{"formula": "(0001) Fr3As surface", "sg": "P63/mmc, hexagonal", "case": "slab thickness = 11.3 Å", "xc": "r²SCAN+D3(BJ)+SOC", "calculated Eg [eV]": 0.00}
{"formula": "(010) Cd3S2Te surface", "sg": "Fdd2, orthorhombic", "case": "slab thickness = 6.4 Å", "xc": "GGA-PBEsol", "specific surface energy [J m⁻²]": 0.34}